## SrCuSF (space group P4/nmm), Se substituting for F, 1 in 8
r²SCAN+D3(BJ)-ATM results
energy of substitution: 7.39 eV

## Co3ZnGa2 (space group P4/mmm), substitutional aluminum impurity at the cobalt site (next to 8 Ga), site fraction 1/12
r2SCAN meta-GGA results
remark: doubtful: it includes the strain energy of another functional's geometry
energy of substitution: 0.74 eV

## Ti2CSi MAX phase, substitutional gallium impurity at the silicon site, site fraction 1/8
MACE-MPA-0 (machine-learned potential) results
energy of substitution: 0.10 eV

## HgF2 (space group Fm-3m), substitutional zinc impurity at the mercury site, site fraction 1/16
GGA-PBEsol results
energy of substitution: -2.24 eV

## Mg2InSbN4 (space group Pmn21), substitutional arsenic impurity at the antimony site, site fraction 1/4
HSE06 hybrid DFT results
remark: doubtful: it includes the strain energy of another functional's geometry
energy of substitution: -0.65 eV

## Ir3PtGe4 (space group Pm), substitutional aluminum impurity at the germanium site (next to 4 Ir and 2 Pt), site fraction 1/16
HSE06 hybrid DFT results
energy of substitution: -0.50 eV

## stannite Cu2ZnSiTe4 (space group I-42m), Au substituting for Zn, 1 in 4
N12 results
remark: doubtful: it includes the strain energy of another functional's geometry
energy of substitution: 0.77 eV

## Sc3Rh2In4 (space group P-6), substitutional gallium impurity at the indium site (12-fold site), site fraction 1/12
N12 results
energy of substitution: -0.42 eV

## beta-Al2TiO5 (space group Cmcm), substitutional tungsten impurity at the titanium site, site fraction 1/6
r2SCAN meta-GGA results
remark: doubtful
energy of substitution: 5.17 eV

## MgCu2SiTe4 (space group I-42m), substitutional germanium impurity at the silicon site, site fraction 1/4
MACE-MPA-0 (machine-learned potential) results
energy of substitution: -0.02 eV

## Mo2Cr3Fe (space group R-3m), Pb substituting for Mo, 1 in 8
DFT-LDA results
remark: doubtful: it includes the strain energy of another functional's geometry
energy of substitution: 2.12 eV

## Sc2TiRh5B2 (space group P4/mbm), Hf substituting for Sc, 1 in 8
SOGGA results
remark: doubtful: it includes the strain energy of another functional's geometry
energy of substitution: 0.13 eV